Calculations on RhCa8 in Fm-3m, No. 225 with PET-OMat-S (machine-learned potential) yield a lowest zone-center optical phonon frequency (negative if imaginary) of 58.36 cm^-1.